Computed values

crystal; space group; functional; result
YMg6Cu6; Immm; DFT (r2SCAN); "imaginary part of the dielectric constant due to interband transitions at 0.5 eV 166; imaginary part of the dielectric constant due to interband transitions at 0.75 eV 82; imaginary part of the dielectric constant due to interband transitions at 1 eV 38; imaginary part of the dielectric constant due to interband transitions at 1.25 eV 20; imaginary part of the dielectric constant due to interband transitions at 1.5 eV 13; imaginary part of the dielectric constant due to interband transitions at 2 eV 8.0"
triclinic C14H22I2N2O4PtS2; P-1, no. 2; r2SCAN+rVV10; "per-atom electron population of the occupied I(5p) states 5.4; VBM-referenced center of mass of the occupied I 5p partial DOS -1.23 eV"
orthorhombic Pb2MgSnS5 (lead magnesium tin sulfide); Cmc21, no. 36; r2SCAN+rVV10; "per-atom electron population of the occupied Pb(6s) states 1.9; VBM-referenced center of mass of the occupied Pb 6s partial DOS -6.96 eV; per-atom electron population of the occupied Pb(6p) states 1.5; per-atom electron population of the occupied Sn(5s) states 1.2; VBM-referenced center of mass of the occupied Sn 5s partial DOS -9.01 eV; per-atom electron population of the occupied Sn(5p) states 2.0"
monoclinic Na2CeInS4 (sodium cerium indium sulfide); P2/m, no. 10; DFT (r2SCAN); magnetic moment on the cerium atom 0.96 Bohr magnetons